DFT results

1. KLiZnO2 (space group C2/m, no. 12), point defect Al_Zn, site fraction 1/6: HSE calculated largest gap near EF 3.704 eV, calculated energy gap between occupied and unoccupied states 0.000 eV